DFT results

compound  symmetry  case  functional  remark  density of states within about 0.4 eV of the Fermi level [states/eV per atom]
Ti4Rh3  R-3  neutral C interstitial, 28-atom cell  HSE12s  -  0.688
Sr2PdZn3Ga4  C222, #21  -  PBEsol  -  0.421
Ba2AgZn3  Fmmm, #69  Li on the Ag site (LiAg), 1 in 4  r2SCAN  -  0.736
V2Mo2Ge3Si5  Amm2, #38  Fe on the vanadium site (Fe_V) (next to 3 Ge and 7 Si), 1 in 6  r²SCAN+rVV10  -  0.312
Sc2Rh5ZnB2  P4/mbm, #127  N on the B site (NB), 1 in 8  r²SCAN+SOC  -  0.342
Nb18AlB35  R3m, #160  -  PBEsol  -  0.337
EuCdSn  P63mc  Ga substituting for Sn, 1 in 12  PBEsol  doubtful  2.544
Sc2ZrGa2  P4/mbm, #127  Zn on the Ga site (ZnGa), 1 in 12  PBEsol  -  1.057